Simulation summary

According to r2SCAN+rVV10, a free-standing La2O3 (11-20) thin film of 9 cation layers (hexagonal, P-3m1) (indexed on a 3.9 × 3.9 × 6.1 Å cell, bare) (remark: not checked against measurements) has a mean bond distance from surface O to its 3 nearest-neighbor cations of 2.37 angstrom, an average Bader charge of 3-fold coordinated surface O of -1.37 e, a mean bond distance from surface O to its 4 nearest-neighbor cations of 2.50 angstrom and an average Bader charge of 4-fold coordinated surface O of -1.40 e.

According to r2SCAN+rVV10, a free-standing (210) film of 8 cation layers cut from antipolar orthorhombic (Pbca) Hf0.5Zr0.5O2 (indexed on a 10.0 × 5.2 × 5.1 Å cell, Hf and Zr in alternate planes, with 3 H2O taken up on each face per 73 Å² cell) (remark: not checked against measurements; sensitive to the arrangement of H) has a mean M–(μ_3-O) bond distance on the face with the lower vacuum energy level of 2.10 angstrom, a mean Bader charge on O atoms coordinated by 3 cations on the lower-vacuum-level face of -1.31 e, an avg. bond length of OH bound to 1 cation (lower-E_vac face) of 1.98 angstrom, a mean QTAIM charge of OH bonded to 1 cation at the surface with the lower vacuum energy level of -0.66 e, a mean bond distance of OH bridging 2 cations on the side with the lower vacuum level of 2.20 angstrom and a mean q_Bader of OH bound to 2 cations (face with lower E_vac) of -0.70 e.